First-principles data

r2SCAN run on Mn3B4 (#71) finished: net moment = 1.00 μB per atom
rev-vdW-DF2 run on ordered GeI0.5Cl3.5 (#8) finished: net moment = 0.00 μB per atom
r2SCAN+rVV10 run on CuAg4Al8 (#107) finished: net moment = 0.00 μB per atom
r2SCAN run on Nb2OsH2 (I4/mmm) finished: net moment = 0.00 μB per atom
r2SCAN run on LaAgH3 (Pm-3m) finished: net moment = 0.14 μB per atom
r2SCAN+rVV10 run on CrVO4-type TlPO4 finished: net moment = 0.00 μB per atom
r2SCAN run on Sn5P3F2 (R-3m) finished: net moment = 0.00 μB per atom
r2SCAN run on NaPd (P63/mmc) (remark: the magnetic order is undecided) finished: net moment = 0.10 μB per atom
r2SCAN run on Hg2AuSbF6 (#148) finished: net moment = 0.00 μB per atom
r2SCAN run on CuAl2 (P-62m) finished: net moment = 0.00 μB per atom
r2SCAN run on Li4(O2)F3 (C2/m) finished: net moment = 0.00 μB per atom
r2SCAN run on Li6MgBr6Cl2 (#8) finished: net moment = 0.00 μB per atom
r2SCAN+rVV10 run on RbLaCd3Se5 (#156) finished: net moment = 0.00 μB per atom
r2SCAN run on Suzuki-type Li6MgCl8 (#225) finished: net moment = 0.00 μB per atom
r2SCAN run on Ti6OsGe (#200) finished: net moment = 0.48 μB per atom
r2SCAN run on YOsB2 (#62) finished: net moment = 0.00 μB per atom
PBE run on MgIn2 (#141) finished: net moment = 0.00 μB per atom
PBE+D3 run on (NO2)BrF6 (#148) finished: net moment = 0.00 μB per atom
r2SCAN run on BaIrTlH6 (#216) finished: net moment = 0.00 μB per atom
r2SCAN run on InGa5 (#119) finished: net moment = 0.00 μB per atom
r2SCAN run on LaPd2B2C (#139) finished: net moment = 0.00 μB per atom
r2SCAN run on K7Li4Ca4Ag4 (#139) finished: net moment = 0.00 μB per atom
r2SCAN+D3 run on Sc(NH2)3 (#2) finished: net moment = 0.00 μB per atom
r2SCAN run on Li2TlLuO4 (#11) finished: net moment = 0.00 μB per atom
HSE06 run on ZrSn (#216) finished: net moment = 0.00 μB per atom
r2SCAN+rVV10 run on AgLuS2 (#109) finished: net moment = 0.00 μB per atom
r2SCAN run on Sm3AuSnS7 (P63) (remark: 4f moments left out) finished: net moment = 0.00 μB per atom
r2SCAN run on NaCuSn4Te5 (I-4) finished: net moment = 0.00 μB per atom
r2SCAN run on KAuS (#51) finished: net moment = 0.00 μB per atom
r2SCAN run on Ba(OH)I (#198) finished: net moment = 0.00 μB per atom
PBEsol run on KBe2Br3Cl2 (#5) finished: net moment = 0.00 μB per atom
r2SCAN+rVV10 run on Ca3Cu2Al2As4 (R-3m) finished: net moment = 0.00 μB per atom